First-principles data

band alignment in G0W0 (on r2SCAN's bands) gives the RbTa2SbO8(100) surface (P2/c, No. 13) an ionisation potential of the most stable crystal face from one-shot GW of 5.06 eV and a G0W0 electron affinity of 0.03 eV.
band alignment in G0W0 (on r2SCAN's bands) predicts that the MgB12(110) surface (Fm-3m, No. 225) (remark: the crystal distorts in a learned potential) has an ionisation potential of the most stable crystal face from one-shot GW of 5.79 eV and a G0W0 electron affinity of 4.69 eV.
band alignment in G0W0 (on r2SCAN's bands) predicts that the LiZn2InSeS3(001) surface (P2/m, No. 10) has an ionisation potential of the most stable crystal face from one-shot GW of 7.66 eV and a G0W0 electron affinity of 4.66 eV.
band alignment in G0W0 (on r2SCAN's bands) gives the LiBa3LaTeO8(110) surface (Cmcm, No. 63) (remark: the crystal distorts in a learned potential) an ionisation potential of the most stable crystal face from one-shot GW of 4.78 eV and a G0W0 electron affinity of -0.13 eV.